When PdNiSb [F-43m] is calculated with r²SCAN, the density is 9.294 g/cm³, the mean distance to the nearest neighbour is 2.553 Å, the lattice constant a is 5.897 Å and the mean distance from the Pd site to its 4 nearest neighbours is 2.553 Å.
We ran AM05 on CdTa2O6 [Imm2] (keeping the ZnTa2O6 lattice) and found that its calculated smallest direct gap is 2.861 eV.
When WMn2Pt [P4/mmm] (+1.6% uniaxial strain along [110], other dimensions held) is calculated with PBEsol, the density of states within about 0.2 eV of the Fermi level is 0.807 states/eV per atom, the mean Fermi velocity is 3.684 10⁵ m/s, the spin polarisation near the Fermi level is -36.45 %, the largest spin moment on one atom is 1.213 μB, the energy relative to the unstrained cell is 5.198 meV/atom and the uniaxial stress, positive in tension is 7.833 GPa.
When ZrMo3CN3 [P3m1] is calculated with HSE06 (remark: doubtful: it includes the strain energy of another functional's geometry), the energy of formation is -0.53 eV/atom.